Simulation summary

PBEsol on HSE06 geometries gives a Sn-on-P substitution (SnP) in zinc-blende gallium monophosphide (F-43m) (charge +1, spin 1, about C3v symmetry, nucleus: P with 4 Ga at 2.32 to 2.37 Å, 3.99 Å from the atom with the most spin, mean of 3 alike) (remark: the ground state is unsure; the isotropic part lacks core polarization; in a test radical the isotropic part was over 25% off the all-electron value) an isotropic ³¹P hyperfine coupling a of 3.83 MHz and an axial ³¹P hyperfine coupling b (A∥ = a + 2b) of 4.94 MHz.